Calculated properties

Task: estimate the DFT-PBEsol result for Sr substituting for K in K2Sc2As2O (I4/mmm) (1 in 10).
Answer: substitution energy -1.3 eV